According to r²SCAN+rVV10, C14H10F2N2 (space group P21/c) has a ΔE(VB1–VB2) of 0.00 eV.

According to r²SCAN+rVV10, monoclinic InNbCl<sub>6</sub> (space group #12) has a ΔE(VB1–VB2) of 0.67 eV.

According to r²SCAN, zinc blende BeS (space group #216) has a ΔE(VB1–VB2) of 0.00 eV.

At the r²SCAN+rVV10 level, orthorhombic HgC<sub>4</sub>N<sub>2</sub>H<sub>4</sub>Br<sub>2</sub> (space group #74) shows a ΔE(VB1–VB2) of 0.30 eV.

According to r²SCAN, monoclinic TbCuS<sub>2</sub> (space group #14) has a ΔE(VB1–VB2) of 0.00 eV.

According to r²SCAN, tetragonal La<sub>3</sub>Ta<sub>2</sub>N<sub>5</sub>Se<sub>2</sub> (space group #139) has a ΔE(VB1–VB2) of 0.00 eV.

At the r²SCAN level, YAuO2 (space group R-3m) shows a ΔE(VB1–VB2) of 0.48 eV.

At the r²SCAN+rVV10 level, monoclinic K<sub>3</sub>BSe<sub>3</sub> (space group #15) shows a ΔE(VB1–VB2) of 0.00 eV.

At the r²SCAN level, monoclinic La<sub>2</sub>Si<sub>3</sub>O<sub>9</sub> (space group #12) shows a ΔE(VB1–VB2) of 0.04 eV.

At the r²SCAN+rVV10 level, monoclinic La<sub>2</sub>PdS<sub>3</sub> (space group #15) shows a ΔE(VB1–VB2) of 0.40 eV.

According to r²SCAN, monoclinic Mg<sub>2</sub>TaN<sub>3</sub> (space group #12) has a ΔE(VB1–VB2) of 0.00 eV.

At the r²SCAN+rVV10 level, monoclinic OsC<sub>4</sub>O<sub>4</sub>Cl<sub>2</sub> (space group #15) shows a ΔE(VB1–VB2) of 0.00 eV.

At the r²SCAN+rVV10 level, C7H10I2N2OSe (space group P-1) shows a ΔE(VB1–VB2) of 0.11 eV.

At the r²SCAN+rVV10 level, NaTl2NbSe4 (space group I-4) shows a ΔE(VB1–VB2) of 0.31 eV.

At the r²SCAN level, tetragonal KNbO<sub>3</sub> (space group #99) shows a ΔE(VB1–VB2) of 0.18 eV.

According to r²SCAN, trigonal ZrMo<sub>2</sub>O<sub>8</sub> (space group #164) has a ΔE(VB1–VB2) of 0.00 eV.

According to r²SCAN+rVV10, monoclinic Li<sub>6</sub>I<sub>5</sub>Br (space group #12) has a ΔE(VB1–VB2) of 0.00 eV.

According to r²SCAN, TmSbO4 (space group P21/c) has a ΔE(VB1–VB2) of 0.00 eV.

At the r²SCAN+rVV10 level, trigonal LiScP<sub>2</sub>S<sub>6</sub> (space group #163) shows a ΔE(VB1–VB2) of 0.10 eV.

At the r²SCAN+rVV10 level, monoclinic C<sub>8</sub>H<sub>16</sub> (space group #14) shows a ΔE(VB1–VB2) of 0.00 eV.

At the r²SCAN+rVV10 level, monoclinic GaICl (space group #12) shows a ΔE(VB1–VB2) of 0.92 eV.

At the r²SCAN level, Rb2K3IO6 (space group C2/m) shows a ΔE(VB1–VB2) of 0.00 eV.

At the r²SCAN+rVV10 level, triclinic C<sub>13</sub>H<sub>19</sub>NO<sub>2</sub> (space group #2) shows a ΔE(VB1–VB2) of 0.08 eV.

At the r²SCAN level, monoclinic LiMg<sub>2</sub>ScSe<sub>4</sub> (space group #10) shows a ΔE(VB1–VB2) of 0.00 eV.